Calculated properties

r2SCAN+rVV10 run on Fm-3m ErAs(100) on Fm-3m Co2FeGa(110), fit 2 finished: work of separation (WoS) = 1.97 J m-2, minimum interfacial distance = 2.40 angstrom, contact potential difference = -0.632 eV
r2SCAN+rVV10 with HSE06 band edges run on TiSi2(010) (Cmcm) deposited on Ca4Bi2O(001) (I4/mmm) (remark: this method failed a lab check: a barrier's change between two metals on one substrate) finished: Schottky barrier height for electrons = 0.486 eV, Schottky barrier height for holes = 0.437 eV
HSE06 run on delta-lanthanum metaborate finished: calculated VBM–CBM gap = 6.93 eV
r2SCAN+rVV10 with HSE06 band edges run on film of Na3P(0001) (P6_3/mmc) on MoSe2(0001) (P6_3/mmc) finished: VBM of the film relative to the substrate = 0.754 eV, CBM of the film relative to the substrate = 0.510 eV
r2SCAN+rVV10 with HSE06 band edges run on Ca(111) (Fm-3m) deposited on CaIn2P2(0001) (P6_3/mmc), lattice match 3 (remark: this method failed a lab check: a barrier's change between two metals on one substrate) finished: Schottky barrier height for electrons = 1.02 eV, Schottky barrier height for holes = 0.119 eV
r2SCAN+rVV10 with HSE06 band edges run on PtTe2/ML α-In2Se3 (octahedral In down) junction (remark: this method failed a lab check: a barrier's change between two contacts, against spectra) finished: Schottky barrier height for electrons = -0.447 eV, Schottky barrier height for holes = 1.99 eV
r2SCAN+rVV10 run on PtSn(10-11) (P6_3/mmc) deposited on NiO(100) (Fm-3m) (remark: this method failed a lab check: work of separation) finished: work of separation (WoS) = 1.42 J m-2
r2SCAN+rVV10 run on HfSiS(001) (P4/nmm) deposited on Cu(110) (Fm-3m), lattice match 3 finished: work of separation (WoS) = 1.35 J m-2, minimum interfacial distance = 2.30 angstrom, contact potential difference = 0.235 eV
r2SCAN run on Ta3Ti on amorphous ZrO2 (remark: a learned potential made the glass; this method failed a lab check: effective work function on HfO₂) finished: effective workfunction Φ_eff = 3.83 eV
HSE06 + spin-orbit coupling run on GaSb–In0.8125Al0.1875As0.8125Sb0.1875 heterointerface, (001) orientation, at the in-plane lattice constant of GaSb finished: CBM of the second layer relative to the first layer = -0.637 eV, VBM of the first layer relative to the second layer = 0.499 eV, calculated energy gap of the first layer = 0.589 eV, calculated energy gap of the second layer = 0.451 eV
r2SCAN+rVV10 with HSE06 band edges run on MoSeTe on PtTeSe finished: CBM of the top layer relative to the bottom layer = 0.891 eV
r2SCAN+rVV10 run on MnIr(112) (P4/mmm) deposited on Ca3WO6(010) (P2_1/c) (remark: this method failed a lab check: work of separation) finished: work of separation (WoS) = 1.83 J m-2
r2SCAN+rVV10 run on I41/amd Sn(110) on P-6m2 LiPd(10-11) finished: work of separation (WoS) = 1.88 J m-2, minimum interfacial distance = 2.61 angstrom, contact potential difference = 0.859 eV
r2SCAN+rVV10 run on In(101) on La2O3(0001) (A-type sesquioxide structure) (remark: this method failed a lab check: a work of adhesion's change between two substrates) finished: interfacial cleavage energy = 0.590 J m-2, Wad (capped at 2γ_metal) = 0.591 J m-2, contact angle = 81.7 °
r2SCAN+rVV10 with HSE06 band edges run on film of Rb2PtCl6(110) (Fm-3m) on SnO2(110) (P4_2/mnm) finished: VBM of the film relative to the substrate = 1.18 eV, CBM of the film relative to the substrate = 1.34 eV
r2SCAN+rVV10 run on Fm-3m SnF3(110) on F-43m NdPdBi(110) finished: work of separation (WoS) = 1.71 J m-2, minimum interfacial distance = 2.25 angstrom, interfacial dipole energy = 1.78 eV
r2SCAN+rVV10 run on Fm-3m Ar(100) on Cmc21 SrBi2Ta2O9(100) finished: work of separation (WoS) = 0.163 J m-2, minimum interfacial distance = 3.26 angstrom, interfacial dipole energy = -0.375 eV
r2SCAN run on lanthanum nickel silicide La2Ni2Si (space group Immm) finished: ρ = 7.03 g/cm3, energy relative to competing phases = 48 meV atom⁻¹, cohesive energy of the solid = 4.90 eV atom⁻¹, density of states at the Fermi level = 0.61 per eV per atom
r2SCAN+rVV10 run on YAlO3(110) (Pnma) deposited on BaCO3(100) (Pnma) finished: work of separation (WoS) = 1.42 J m-2, minimum interfacial distance = 1.94 angstrom, interfacial dipole energy = 1.51 eV
r2SCAN+rVV10 with HSE06 band edges run on Sr(0001) (P6_3/mmc) deposited on LuNiSb(110) (F-43m) (remark: this method failed a lab check: a barrier's change between two metals on one substrate) finished: Schottky barrier height for electrons = 0.321 eV, Schottky barrier height for holes = 0.0229 eV
r2SCAN+rVV10 run on Si2CN4(100) (Aea2) deposited on PbSe(110) (Fm-3m) finished: work of separation (WoS) = 0.585 J m-2, minimum interfacial distance = 2.29 angstrom, interfacial dipole energy = 1.14 eV
r2SCAN+rVV10 with HSE06 band edges run on film of Lu2WO6(001) (P2/c) on KAlF4(001) (P4/mbm), lattice match 2 finished: VBM of the film relative to the substrate = 3.22 eV, CBM of the film relative to the substrate = -1.74 eV
r2SCAN+rVV10 with HSE06 band edges run on V3B2(100) (P4/mbm) deposited on Ga2O3(100) (C2/m) (remark: this method failed a lab check: a barrier's change between two metals on one substrate) finished: Schottky barrier height for electrons = -0.0267 eV, Schottky barrier height for holes = 4.19 eV
r2SCAN run on iridium hafnium silicide Ir2HfSi (space group Cmcm) finished: ρ = 16.03 g/cm3, energy relative to competing phases = 23 meV atom⁻¹, cohesive energy of the solid = 7.32 eV atom⁻¹, density of states at the Fermi level = 0.57 per eV per atom